r2SCAN+rVV10 gives one Cl2 molecule on free-standing monolayer h-BN with a ten-atom hole (two fused rings) whose 8 rim atoms each carry one H (at the permeation transition state, relaxed defect with two inequivalent sides, one labeled upper) (remark: the molecule can also react with the sheet) a Cl-Cl bond length in the molecule of 1.972 Å, a widening of the opening (mean in-plane move of the nearest atoms away from the guest) of 0.09 Å, a largest displacement of an atom of the sheet of 1.44 Å, a deformation energy of the sheet of 0.21 eV and a net spin moment of 0.00 μB.